| formula | symmetry | method | remark | ΔEf [eV/atom] |
|---|---|---|---|---|
| Nb₃Co₂PtSi₃ | #156 | DFT-r2SCAN | - | -0.38 |
| HfZrCuAuSn₄ | #25 | vdW-DF3-opt2 | doubtful: it includes the strain energy of another functional's geometry | -0.31 |
| Ru13Sn3 | Pm-3m | DFT-PBEsol | - | 0.41 |
| Na₂CdSiSeS₃ | #35 | PET-OMat-S (machine-learned potential) | - | -0.86 |
| ordered Sc₀.₄In₀.₂Ga₀.₄N | #107 | WC | doubtful: it includes the strain energy of another functional's geometry | -0.82 |
| Sc₃In₃HfSe₈ | #166 | DFT-PBEsol | - | -1.22 |
| TaCoSi | #166 | SevenNet-l3i5 (machine-learned potential) | - | -0.27 |
| Zr4AlCN4 | Imm2 | DFT-PBEsol | - | -1.53 |
| NaRhS₂ | #166 | RPA@r2SCAN | doubtful: it includes the strain energy of another functional's geometry | -0.96 |
| SrMg₂Te₃ | #164 | DFT-r2SCAN | - | -1.30 |
| InTe2 | Pa-3 | PET-OMAD-S (machine-learned potential) | doubtful: it includes the strain energy of another functional's geometry | -0.06 |
| SrAg₂GeO₄ | #23 | DFT-HSE06 | doubtful: it includes the strain energy of another functional's geometry | -1.47 |
| LiLa₂RuO₆ | #12 | DFT-r2SCAN | doubtful: it includes the strain energy of another functional's geometry | -2.76 |
| NaLaZr₂O₆ | #146 | DFT-r2SCAN | - | -3.51 |
| TiNbMo₃Al₃ | #25 | DFT-r2SCAN | - | -0.25 |
| PbAg₂GeO₄ | #23 | MACE-MPA-0 (machine-learned potential) | - | -1.04 |